Formula & Symmetry & System & Theory & Remark & Result \\
\hline
calcium- and zirconium-codoped wurtzite AlN, with 8.33% and 8.33% of cation sites occupied, respectively & - & fully relaxed, single Al40Ca4Zr4N48 SQS & r²SCAN+rVV10 & - & (Z*_11 + Z*_22)/2 of Al, mean, with axis 3 along c 2.58 e; mean BEC of Al along c 2.72 e; (Z*_11 + Z*_22)/2 of Ca, mean, with axis 3 along c 2.16 e; mean BEC of Ca along c 2.34 e; (Z*_11 + Z*_22)/2 of Zr, mean, with axis 3 along c 3.84 e; mean BEC of Zr along c 4.22 e \\
α-cristobalite SiO2(101) with 4.9 single Si-OH groups per nm² & - & reaction O-Hf(OMe)3* + H2O → O-Hf(OH)(OMe)2* + MeOH (co-reactant's ligand exchange; following O-H* + Hf(OMe)4 → O-Hf(OMe)3* + MeOH; the grafted Hf is bonded to one O and one OH of the surface), 1.63 nm² simulation cell & r²SCAN+rVV10 & - & interatomic distance of the newly created Hf-O bond in the reaction product 2.04 Å \\
anatase titania & - & Al substituting for Ti next to a vacant O site (Al_{Ti}–Va_{O}), charge +2, spin 1/2, about C1 symmetry, nucleus: O with 3 Ti at 1.93 to 1.99 Å, 2.71 Å from the atom with the most spin & r²SCAN on HSE06 geometries & the defect's images may have set the spin's place & electric quadrupole interaction constant eQV_zz/h of O-17 -1.04 MHz; local spin population from Voronoi analysis 0.050 electrons \\
MoH* dissociation to Mo* and H* on the Mo(321) surface & - & - & r²SCAN+rVV10//rev-vdW-DF2 & this method puts whole depositions too far uphill & ΔE_rxn (species adsorbed separately) -0.07 eV \\
5-layer stack of WSe2 in AbA BcB CbC AcA CaC stacking & - & stacking listed bottom to top, anions in uppercase & rev-vdW-DF2 & not checked against measurements & atom-averaged electrostatic potential of layer 2 minus that of layer 1 (counting from the bottom) -41.8 mV; atom-averaged electrostatic potential of layer 3 minus that of layer 2 (counting from the bottom) 0.0 mV; atom-averaged electrostatic potential of layer 4 minus that of layer 3 (counting from the bottom) 51.5 mV; atom-averaged electrostatic potential of layer 5 minus that of layer 4 (counting from the bottom) -9.2 mV \\
the gas-phase dissociative electron attachment e⁻ + ZnEt(NEt2) → Zn(NEt2) + C2H5⁻ & - & - & ωB97M-V//ωB97X-D3(BJ) & not checked against measurements & E_th (thermochemical, 0 K) 3.28 eV \\
initially bare MgO(100), after adsorbing 5.7 HCl per nm² & - & removal of one surface atom as H2O(g), 1.41 nm² cell & HSE06//r²SCAN+rVV10 & not checked against measurements; a rebuilt layer, which a real surface needn't reach; an upper bound & E_rem, lowest value among the sites found, any ligands sourced from the surface 2.05 eV \\
gaseous TaF4(OH) & - & name: tetrafluoro(hydroxo)tantalum & r²SCAN-D4//ωB97X-D3(BJ) & not checked against measurements & adiabatic IP 11.40 eV; EA_vert 0.40 eV; EA_ad 0.81 eV; anion vertical electron detachment energy (VEDE) 2.00 eV \\
amorphous InGaZnO4 cooled from the melt at 270 K/ps & - & Zn atom (neighbours O at 1.91, 1.95 and 1.96 Å; H at 1.71 Å; nearest metal Zn at 2.81 Å; 1.71 Å from the defect) at interstitial H (charge 0; as H on metal; nearest metals Zn at 1.7 Å, Zn at 1.9 Å, In at 2.7 Å, Ga at 2.9 Å and Ga at 3.1 Å) & LAK on r²SCAN geometries & a learned potential made the glass; the structure isn't a minimum in HSE06; this form is never the stable one in HSE06 & integrated s spin density within the atom's PAW sphere 0.001 electrons; p contribution to the atom's net spin in its projector augmented-wave (PAW) sphere 0.026 electrons; spin-up minus spin-down d occupation in the atom's PAW sphere 0.048 electrons \\
zirconium trialuminide (Al3Zr) & I4/mmm & Mg substituting for Al (Mg_{Al}), Al on 4c sites, Al3Zr prototype (D0_23) & PBEsol & not checked against measurements & E_f − E_f,min for Mg sites, Al-rich limit bounded by zero native defect formation energy 1.17 eV; E_f − E_f,min for Mg sites, Zr-rich limit bounded by zero native defect formation energy 0.16 eV; formation energy above that of the most favorable Mg site, for chemical potentials at the middle of their allowed range 0.16 eV \\
Si (001) (2×1 phase, H-capped elsewhere) & - & band of the antisymmetric deformation of SiH3 bonded to Ge (4 modes per cell) at the reacting site after the step Si2H6(g) → SiH3* + SiH3* (at the two atoms of one dimer (bare Ge and bare Ge)), slab model with a cell area of 2.4 nm² & r²SCAN+rVV10 & the product may have lower forms & ω_harm (intensity-weighted mean) 938 cm-1; ω_harm (D in place of H) 672 cm-1 \\
NiSi & Pnma & P on Ni's site & r2SCAN & - & ΔV_rel, 192-site supercell 8.2 Å3; shortest defect–Si distance 2.26 Å; P defect-atom offset from the site center, Δr 0.41 Å; Bader charge of the P defect atom -1.41 e \\
clean cobalt (0001) surface & - & reaction MoCl5 → MoCl4* + Cl* at a full inhibitor layer of aniline (bound by aniline → C6H6N* + ½ H2; 2.0 per nm²), less one molecule per cell,, 1.47 nm² periodic slab model & r²SCAN+rVV10 & not checked against measurements & reaction energy from the separated reactants to the adsorbed products -5.22 eV \\
gas-phase dissociative ionization e⁻ + GaMe(Me-amd) → Ga(Me-amd)⁺ + CH3 + 2 e⁻ & - & Me-amd: N,N'-dimethylacetamidinato & ωB97M-V//ωB97X-D3(BJ) & not checked against measurements & E_th (thermochemical, 0 K) 8.57 eV \\
the reaction CCHCHCHC* → CHCHCHC* + C* on Ru(0001) precovered with 9.8 O per nm² & - & 1.02 nm² cell & optB88-vdW//rev-vdW-DF2 & not checked against measurements & ΔE_rxn (species adsorbed separately) 1.71 eV \\
antipolar orthorhombic (Pbca) ZrO2 with Sc on 3.12% of the cation sites and F on 1.56% of the anion sites & - & stress-free, one quasi-random Zr31ScO63F cell & r²SCAN+rVV10 & - & volume per cation site 33.63 Å3 \\
gas-phase reaction [Al(SMe)3]2 → 2 Al(SMe)3 & - & - & a collision-limit estimate on CCSD(T)//PBE0-D3(BJ) & not checked against measurements & log10 of an upper bound on the high-pressure rate constant in s⁻¹ at 200 °C 1.7; log10 of an upper bound on the high-pressure rate constant in s⁻¹ at 300 °C 4.8; log10 of an upper bound on the high-pressure rate constant in s⁻¹ at 400 °C 6.9 \\
amorphous Al2O3 with 7.2 OH per 100 Å² of surface & - & MoO2Cl2 adsorbed on a full inhibitor layer of ethanethiol (bound by EtSH + OH* → C2H5S* + H2O; 4.5 per nm²), 1.11 nm² periodic slab model & r²SCAN+rVV10 & not checked against measurements; one patch of a glass that a learned potential made; the slab has a lower form & molecular ΔE_ads (negative for binding) -1.00 eV \\
gallium(III) nitride (GaN) & - & Mo substituting for Ga (Mo_{Ga}), defect conc. 1E20/cm3, q = +1, 2 unpaired e⁻, directional avg., excl. free-carrier scattering & PBEsol (partly with r²SCAN force constants) + T-matrix and Boltzmann transport & the same calculation in r2SCAN missed its lab check on dopants that give free carriers; the defect's scattering is probably a little low; leaves out scattering by the defect's spin or reorientation; from a small supercell, whose images affect the defect strongly & κ_lat at room temperature with the defect modeled as a pure force-constant perturbation 148 W/(m·K) \\
the reaction TiCl* → Ti* + Cl* on Si-terminated C54-TiSi2(111) & - & - & r²SCAN+rVV10//rev-vdW-DF2 & the same calculation in rev-vdW-DF2 missed its lab check & forward activation barrier from the adsorbed reactant 1.26 eV \\
first transition state in the aqueous cleavage of the Ti-N bond of Ti(OH)3-NH2 (a cluster model of the oxidised surface of a nitride of Ti) by HO2⁻ (keeping its O-O bond) & - & 3 further explicit waters, etchant at 1 mol/L, a path on which the metal first binds the new group; at this point: Ti-O forms & B3LYP-D4/C-PCM & - & Ti-N bond distance (bond to the leaving group) 2.210 Å; imaginary frequency magnitude 60 cm-1; d(Ti–O) of the forming bond 3.360 Å; entering group–reaction centre–leaving group angle 71 deg \\
CH2NH* → CH2* + NH* step on the Si-terminated IrSi(011) surface, indexed with b < a < c & - & - & optB88-vdW//rev-vdW-DF2 & not checked against measurements & ΔE_rxn (species adsorbed separately) 0.62 eV \\
hexagonal boron nitride & - & interstitial Li (Li_{i}) & DD-RSH-CAM & - & Li–N nearest-neighbour bond length for charge +1 2.20 Å; Li–B nearest-neighbour bond length for charge 0 2.08 Å \\
elementary step NiCl2* + SiH3* → NiCl* + SiH3Cl* on Si-terminated NiSi2(111) & - & - & optB88-vdW//rev-vdW-DF2 & the same calculation in rev-vdW-DF2 missed its lab check; the saddle is only one stage's, and another may be higher; DFT didn't follow the whole path & E_TS − E_IS, with the reactants adsorbed separately as the initial state 0.82 eV \\